Calculated properties

Crystal & Symmetry & System & Theory & Remark & Result \\
\hline
Ca1 Cd1 Cu4 O6 & Pmm2 & biaxial ε$_{∥}$ = +3%, (100) plane & DFT-PBEsol & - & electronic density of states near the Fermi level (within about 0.4 eV) 0.301 states/eV per atom; strain energy 6.587 meV atom⁻¹; mean in-plane normal stress in the tension-positive convention 2.933 GPa \\
ordered Hf$_{1.5}$Ti$_{1.5}$In & C222 & - & vdW-DF3-opt1 & doubtful: the average over energy may be far from the value at the Fermi level itself, and can even change the other way & electronic density of states near the Fermi level (within about 0.4 eV) 1.006 states/eV per atom \\
Y4Cu3Ir & Im-3m & - & optB88-vdW & - & electronic density of states near the Fermi level (within about 0.4 eV) 0.675 states/eV per atom \\
Mg1 Ni1 Y2 & Cmmm & - & DFT-r2SCAN & - & electronic density of states near the Fermi level (within about 0.4 eV) 0.710 states/eV per atom; ω$_{max}$(Γ) of the simulation cell 220.0 cm-1 \\
Sr2WAlO6 & Fm-3m & - & DFT-HSE06 & - & electronic density of states near the Fermi level (within about 0.4 eV) 0.368 states/eV per atom; ω$_{max}$(Γ) of the simulation cell 874.4 cm-1 \\
Nb1 O4 V1 & Cmm2 & - & AM05 & - & electronic density of states near the Fermi level (within about 0.4 eV) 0.510 states/eV per atom; spin polarization near E$_{F}$ 85.47 %; highest spin moment of any atom 1.336 μ_B \\
Pd1 Pt2 Sc2 Zr1 & C2/c & biaxial ε$_{∥}$ = -1%, (001) plane & DFT-HSE06 & - & electronic density of states near the Fermi level (within about 0.4 eV) 0.381 states/eV per atom; strain energy 3.027 meV atom⁻¹; mean in-plane normal stress in the tension-positive convention -2.597 GPa \\
Pb2GeSiSe8 & C2/m & - & DFT-r2SCAN & - & electronic density of states near the Fermi level (within about 0.4 eV) 0.278 states/eV per atom \\
Al3 Cu1 Nb1 Ti1 & R3m & - & r²SCAN+D3(BJ)-ATM & - & electronic density of states near the Fermi level (within about 0.4 eV) 0.593 states/eV per atom; mixing energy relative to Nb$_{2}$CuAl$_{3}$ and Ti$_{2}$CuAl$_{3}$ in the R-3m structure 14.15 meV atom⁻¹ \\
Ba2 Cu3 O6 Sr1 & C2/m & - & DFT-HSE06 & - & electronic density of states near the Fermi level (within about 0.4 eV) 0.149 states/eV per atom; mixing energy relative to SrCuO$_{2}$ and BaCuO$_{2}$ in the P4/mmm structure 10.86 meV atom⁻¹ \\
Hf2 In3 Mg6 Zr1 & C2/m & - & DFT-PBEsol & - & electronic density of states near the Fermi level (within about 0.4 eV) 0.448 states/eV per atom; shear modulus (VRH average) 46.67 GPa; Young's modulus E in the Hill approximation 115.3 GPa; ω$_{max}$(Γ) of the simulation cell 291.7 cm-1; mixing energy relative to Mg$_{2}$HfIn and Mg$_{2}$ZrIn in the P4/mmm structure -0.049 meV atom⁻¹; Poisson's ratio (Hill) 0.235 \\
Mo1 S6 Se2 Sn3 & C2/m & - & rev-vdW-DF2 & - & electronic density of states near the Fermi level (within about 0.4 eV) 0.525 states/eV per atom \\
C1 Si4 Sn1 & Cm & - & DFT-PBEsol & - & electronic density of states near the Fermi level (within about 0.4 eV) 0.223 states/eV per atom; ω$_{max}$(Γ) of the simulation cell 702.9 cm-1 \\
Au4MnCu & P2/m & - & DFT-HSE06 & - & electronic density of states near the Fermi level (within about 0.4 eV) 0.250 states/eV per atom; spin polarization near E$_{F}$ -10.27 %; highest spin moment of any atom 4.522 μ_B \\
Hf1 Ir6 Sc4 Ti1 & C2/m & biaxial ε$_{∥}$ = +1%, (100) plane & DFT-HSE06 & - & electronic density of states near the Fermi level (within about 0.4 eV) 0.254 states/eV per atom; strain energy 3.644 meV atom⁻¹; mean in-plane normal stress in the tension-positive convention 3.567 GPa \\
NbV5In2 & I4/mmm & - & DFT-PBEsol & - & electronic density of states near the Fermi level (within about 0.4 eV) 0.803 states/eV per atom; ω$_{max}$(Γ) of the simulation cell 294.7 cm-1; mixing energy relative to Nb$_{3}$In and V$_{3}$In in the P4/mmm structure 24.93 meV atom⁻¹ \\
N6 Ta5 Ti1 & Imm2 & - & DFT-PBEsol & - & electronic density of states near the Fermi level (within about 0.4 eV) 0.132 states/eV per atom; shear modulus (VRH average) 191.0 GPa; Young's modulus E in the Hill approximation 478.1 GPa; Poisson's ratio (Hill) 0.252; longitudinal sound velocity v$_{l}$ (polycrystalline) 6.669 km/s; transverse acoustic velocity v$_{T}$ in polycrystalline form 3.841 km/s \\
enargite Cu$_{3}$AsS$_{4}$ & - & - & DFT-PBEsol & - & electronic density of states near the Fermi level (within about 0.4 eV) 0.211 states/eV per atom \\
Al9 Nb2 Ti1 & Fmmm & - & DFT (LDA) & - & electronic density of states near the Fermi level (within about 0.4 eV) 0.278 states/eV per atom \\
As2 Ca3 P1 & P-62m & uniaxial [0001] strain of +1.5% & DFT-PBEsol & - & electronic density of states near the Fermi level (within about 0.4 eV) 0.115 states/eV per atom; strain energy 1.517 meV atom⁻¹; applied uniaxial stress (σ > 0 for tension) 1.263 GPa \\
In5 Mg1 O8 & F-43m & - & r²SCAN+D4 & - & electronic density of states near the Fermi level (within about 0.4 eV) 0.077 states/eV per atom \\
ordered Ta$_{0.5}$Nb$_{0.5}$Mo$_{4}$ & P-1 & - & DFT-r2SCAN & - & electronic density of states near the Fermi level (within about 0.4 eV) 0.483 states/eV per atom; ω$_{max}$(Γ) of the simulation cell 266.8 cm-1; mixing energy relative to TaMo$_{4}$ and NbMo$_{4}$ in the I4/m structure 0.021 meV atom⁻¹ \\
WNb5C6 & P-6m2 & - & DFT (LDA) & - & electronic density of states near the Fermi level (within about 0.4 eV) 0.678 states/eV per atom \\
Al3 C2 Ga1 La2 Mn4 & I4mm & - & DFT-r2SCAN & - & electronic density of states near the Fermi level (within about 0.4 eV) 0.431 states/eV per atom; spin polarization near E$_{F}$ 23.92 %; ω$_{max}$(Γ) of the simulation cell 492.1 cm-1; highest spin moment of any atom 2.898 μ_B \\